Simulation summary

We ran TASK on a Si vacancy near the interface of SiO2 on 4H-SiC(11-20) (3.8 Å into the 4H-SiC from interface 1, at a site bonded to 4 C) (remark: one site in one model; one charge is only metastable; the same calculation in HSE06 missed its lab check) and found that its thermodynamic charge-state transition energy (-3/-4) measured from the valence band top of 4H-SiC is 3.11 eV.